First-principles data

compound  symmetry  case  theory  WF [eV]
Ba1 Ga3  -  (10-11) film, about 7 Å thick, with tin in place of the outermost gallium  HSE  3.59
(010) Ag2 In1 Mg8 surface  Imm2  t_film = 21.3 Å  r²SCAN  3.79